## BN [F-43m], Mg on B's site, charge 0, spin 1/2, about C3v symmetry
PBEsol on HSE06 geometries results
total boron spin population: 0.04 electrons
total magnesium spin population: 0.02 electrons
total nitrogen spin population: 0.94 electrons